DFT results

Zr4NiBi2 (I4/mcm), (101) surface, 11.5 Å film
functional: r²SCAN+rVV10
remark: doubtful: it includes the strain energy of another functional's geometry
surface energy: 1.63 J/m²